Simulation summary

According to r2SCAN, a Ga atom (neighbours O at 1.80, 1.81 and 1.88 Å; H at 1.61 Å; nearest metal Ga at 3.01 Å; 1.61 Å from the defect) at an O vacancy holding one H (charge +1; as H on metal; the missing O was bonded to 2 In and 1 Ga; nearest metals Ga at 1.8 Å, In at 2.0 Å, In at 2.4 Å, Zn at 3.2 Å and Zn at 3.3 Å) in amorphous InGaZnO4 (cooled at 3 K/ps) (remark: not checked against measurements; a learned potential made the glass; without the cell's charged background, about 0.2 eV higher per unit of positive charge; with the core hole its sign may differ) has a Ga 1s BE shift (initial state only) vs. mean Ga BE of the defect-free film of 0.64 eV and a Ga 1s binding energy shift without final-state effects, relative to the same atom in the absence of the defect of 0.67 eV.
At the harmonic transition-state theory on r2SCAN+rVV10//rev-vdW-DF2 level, the reaction Ta((CH3)3CN)(N(CH3)2)2(NH)* → Ta((CH3)3CN)(N(CH3)2)2* + NH* on N-terminated ε-TaN(10-11) (remark: the same calculation in rev-vdW-DF2 missed its lab check on barriers) shows a log10(k$_f$/s⁻¹) at 200 °C of 4.3, a log10(k$_f$/s⁻¹) at 300 °C of 5.6, a log10(k$_f$/s⁻¹) at 400 °C of 6.5 and a log10 of the reverse reaction rate per site in s⁻¹ at unit coverages and 300 °C of -4.8.
At the ωB97M-V//r2SCAN+rVV10 level, the reaction PH3(g) → PH2* + H* (dissociative adsorption; PH2 goes to the Si atom and H to the C atom) at an atom of a step's edge and a top atom bonded to it (bare C and bare Si) on 4H-SiC(0001) with bilayer-height steps and H termination away from the reaction site (surface supercell of 2.62 nm²) (remark: r2SCAN+rVV10 missed its lab check on barriers) shows an activation barrier relative to the adsorbed state of 0.87 eV, a ΔE$_{TS}$ with reactants at infinite separation as reference of -0.19 eV and a ΔE‡_rev of 3.04 eV.
At the HSE06 level, H interstitial near the interface of noncrystalline SiO$_2$ on noncrystalline InGaZnO$_4$ (model 2) (0.4 Å from interface 2 in a-SiO$_2$, bonded to 1 O for q = +1 and to 1 Zn for q = -1) (remark: one site in one model; its depth differs with its charge) shows a total spin magnetisation in charge state -1 of 0.00 Bohr magnetons, a shortest bond distance from the H atom, to a neighbouring Zn, charge state -1 of 1.506 angstrom and an IAO charge on the hydrogen atom (q = -1) of -0.44 e.
According to ωB97M-V//ωB97X-D3(BJ), gas-phase elimination of atomic hydrogen from Rh(O)H⁺ yielding RhO⁺ (remark: not checked against measurements) has a dissociation energy D_0 of 1.94 eV.
According to r2SCAN, tetragonal (P42/nmc) HfO$_2$ doped with 6.25 at.% Ti (cation basis) (in-plane lattice fixed to the polar phase's (001) plane at 0% biaxial strain, most stable orientation of this phase, one Hf$_{30}$Ti$_2$O$_{64}$ special quasirandom structure) (remark: not checked against measurements; the tetragonal cell is distorted, and is tetragonal only on average) has a pseudocubic lattice parameter, shortest axis of 5.011 angstrom, an intermediate axis length of the pseudocubic unit cell of 5.098 angstrom and a longest edge of the pseudocubic cell of 5.242 angstrom.
At the RPBE//rev-vdW-DF2 level, the reaction RuO(Cp)* → Ru(Cp)* + O* on Ru(10-15) (remark: this method puts whole depositions too far uphill) shows an energy change of the surface reaction, each species adsorbed on its own of -0.80 eV.
At the r2SCAN level, an α-In$_2$Se$_3$ monolayer (at +1% biaxial strain, in a form with sixfold metals and the middle anion centred (AbCaB), on the polar form's lattice) (remark: not checked against measurements) shows an energy measured from that of the polar configuration of 193.68 meV per 5-atom cell.
At the ωB97M-V/SMD//B3LYP-D4 level, HF$_2$⁻-induced rupture of the Si–Si bond in the model SiGe cluster SiH$_2$(OH)-Si(SiH$_3$)(GeH$_3$)$_2$ in water (associative pathway, 3 additional explicit waters, etchant concentration 1 mol/L) (remark: this method missed its lab check; the change with temperature is unreliable) shows a Gibbs free energy barrier at 80 °C (largest rise from the reactants or any preceding minimum) of 58.8 kJ/mol and a log10 of the Eyring rate constant per bond (s⁻¹) at 80 °C and 1 M etchant of 4.2.
According to RPBE, a Pd monomer on Ag(111) (remark: the same calculation in r2SCAN+rVV10 missed its lab check on barriers) has a minimum activation energy for surface diffusion by hopping of 0.045 eV.
At the r2SCAN level, an O atom (bonded to 2 In and 2 Zn; 2.83 Å from the defect) at an O vacancy (charge +2; the missing O was bonded to 4 Zn; nearest metals Zn at 2.2 Å, Zn at 2.3 Å, Zn at 2.5 Å, Zn at 2.6 Å and Zn at 2.7 Å) in a-In–Ga–Zn–O with cation ratio In:Ga:Zn = 1:3:6 (remark: not checked against measurements; a learned potential made the glass; without the cell's charged background, about 0.2 eV higher per unit of positive charge; with the core hole its sign may differ) shows an O 1s BE shift (initial state only) vs. mean O BE of the defect-free film of 0.19 eV and an O 1s binding energy shift without final-state effects, relative to the same atom in the absence of the defect of 0.43 eV.
At the B2GP-PLYP-D3(BJ)//ωB97X-D3(BJ) level, the gas-phase dissociative ionization e⁻ + WF5(NEt2) → WF5⁺ + NEt2 + 2 e⁻ (remark: not checked against measurements) shows a thermodynamic threshold (T = 0 K) of 12.39 eV.